Computed values

When the phosphorus interstitial in macedonite (lead titanate) (with the pure elements as reservoirs) is calculated with DFT-HSE06 (remark: a lower state may be missing; not checked against measurements), the formation energy with Fermi level in mid gap is 1.18 eV, the most stable charge with Fermi level in mid gap is 3 e, the formation energy with Fermi level at valence band top (charge +3) is -3.54 eV and the formation energy with Fermi level at valence band top (charge -1) is 6.36 eV.
When an F atom (bonded to Ir of the surface) of the adsorbed product of the step MoF6 → MoF5* + F* on bare Ir(111) surface (coverage 0.98 per nm²) is calculated with PBEsol ΔSCF on r2SCAN+rVV10 geometries (remark: its lab check passed, but had no case like this; the product may have lower forms), the core-level F 1s binding energy (from the Fermi level, calibrated to one measured line) is 681.91 eV.
We ran B2GP-PLYP-D3(BJ)//ωB97X-D3(BJ) on the gas-phase dissociative ionization e⁻ + BH(NMe2)2 → B(NMe2)2 + H⁺ + 2 e⁻ (remark: not checked against measurements) and found that its thermochemical threshold energy at 0 K is 18.01 eV.
When F_i in amorphous InGaZnO₄ with a low mass density of 4.75 g/cm³ (at a site where it rests at charge -1 as a fluoride ion, with F bonded to Ga at 2.06 Å, In at 2.18 Å, Fermi level at the conduction band minimum, against ½F2) is calculated with HISS (remark: a learned potential made the glass; not checked against measurements; one site in one model), the formation energy (charge -1) is -3.84 eV.